Q: What does derived from HSE06 under pressure (with r2SCAN's cells and pressures) give for B$_{3}$C$_{3}$La clathrate?
A: The magnitude of the HSE06 bandgap deformation potential a$_{V}$ is 1.24 eV.